First-principles data

In the lab, CoSi2 (Fm-3m) shows a work function of 4.4 eV. Within RPBE, the (111) face of fluorite-type CoSi2 (9.2 Å thick) is found to have an E_vac − EF of 5.00 eV.

The (110) face of full-Heusler MnCo2Sb (8.4 Å thick) was studied in LDA, where its E_vac − EF equals 4.47 eV.

The (10-10) face of NiAs-type PtSn (space group P63/mmc, hexagonal) (14.3 Å thick) was studied in optB88-vdW, where its E_vac − EF equals 4.34 eV.

The (11-20) face of Cr2AsSb (space group P-6m2, hexagonal) (7.6 Å thick) was studied in PBE, where its E_vac − EF equals 4.64 eV.

The (010) face of Si3GeC2 (space group Cc, monoclinic) (15.2 Å thick) was studied in PBEsol, where its E_vac − EF equals 4.89 eV.

Within r2SCAN+rVV10, a sheet of TlGaSeTe (space group P-3m1) (2 layers) is found to have an E_vac − EF of 4.63 eV.

Within PBE, the (101) face of CaCo2As2 (space group I4/mmm, tetragonal) (7.5 Å thick) is found to have an E_vac − EF of 4.43 eV.

The (110) face of RuNiAl2 (space group P4/mmm, tetragonal) (8.4 Å thick) was studied in PBE, where its E_vac − EF equals 4.80 eV.

The (100) face of ZrTiGeSi3 (space group C2, monoclinic) (8.7 Å thick) was studied in PBEsol, where its E_vac − EF equals 4.10 eV.

The (010) face of Fe2CoNi (space group Cm, monoclinic) (5.0 Å thick) was studied in LDA, where its E_vac − EF equals 4.20 eV.

Within PBEsol, a (001) film of Y2Al3As2 (about 14 Å thick (on the ordered crystal's own axes)) is found to have an E_vac − EF of 3.68 eV.

Within rVV10, a (110)-oriented film of ScS (thickness ≈ 9 Å, La substituted for the outermost Sc) is found to have an E_vac − EF of 3.03 eV.